Computed values

| crystal | symmetry | case | theory | result |
|---|---|---|---|---|
| PtCu$_{5}$Al$_{2}$ | R$\bar{3}$m | external pressure of 2 GPa | BLYP | electronic density of states near the Fermi level (within about 0.2 eV) 0.255 states/eV per atom |
| Li2AuGe | F-43m | - | r2SCAN | electronic density of states near the Fermi level (within about 0.2 eV) 0.250 states/eV per atom; average Fermi velocity 10.04 10⁵ m/s |
| CsTiBr$_{3}$ | P6$_{3}$/mmc | - | r2SCAN | electronic density of states near the Fermi level (within about 0.2 eV) 0.550 states/eV per atom; spin polarisation near the Fermi level 96.68 % |
| PtTe2 | P-3m1 | - | r2SCAN+rVV10 | electronic density of states near the Fermi level (within about 0.2 eV) 0.379 states/eV per atom; average Fermi velocity 5.496 10⁵ m/s |
| HfZr$_{2}$N$_{3}$ | P$\bar{3}$m1 | - | TPSS | electronic density of states near the Fermi level (within about 0.2 eV) 0.308 states/eV per atom |
| Co2PdMn | P21/m | - | optB88-vdW | electronic density of states near the Fermi level (within about 0.2 eV) 1.479 states/eV per atom; spin polarisation near the Fermi level -15.54 %; max. atomic spin moment m$_{s}$ 1.340 μB |
| Sc$_{2}$GeTe$_{4}$ | R3m | applied [1$\bar{1}$00]–[0001] shear of +4.5% | rev-vdW-DF2 | electronic density of states near the Fermi level (within about 0.2 eV) 0.230 states/eV per atom; E$_{strain}$ 3.533 meV atom⁻¹; shearing stress 0.880 GPa |
| ScSe | F$\bar{4}$3m | - | LDA | electronic density of states near the Fermi level (within about 0.2 eV) 0.699 states/eV per atom; average Fermi velocity 3.984 10⁵ m/s |
| LaAuSi | I4$_{1}$md | constrained to the LaNiSi lattice | PBEsol | electronic density of states near the Fermi level (within about 0.2 eV) 0.693 states/eV per atom |
| Ti$_{3}$VO$_{6}$ | Pm | uniaxially strained by -2% along [010] | PBEsol | electronic density of states near the Fermi level (within about 0.2 eV) 0.460 states/eV per atom; max. atomic spin moment m$_{s}$ 0.076 μB; E$_{strain}$ 3.904 meV atom⁻¹; uniaxial stress σ (positive in tension) -5.498 GPa |
| CeZnCuO$_{4}$ | I4mm | constrained to the CeCdCuO$_{4}$ lattice | PBEsol | electronic density of states near the Fermi level (within about 0.2 eV) 0.172 states/eV per atom |
| AuGaAl | F$\bar{4}$3m | (001) plane strained biaxially by +1.5% | PBE | electronic density of states near the Fermi level (within about 0.2 eV) 0.295 states/eV per atom; average Fermi velocity 11.12 10⁵ m/s |